Calculated properties

Calculations on MoF2 adsorbed on Mo(110) precovered with 3.6 F per nm² (1.12 nm² cell) with rev-vdW-DF2 yield a shortest bond from adsorbate Mo to surface Mo of 2.47 Å, a shortest bond from adsorbate F to surface Mo of 2.21 Å and a Mo-F bond length within the adsorbate of 2.00 Å.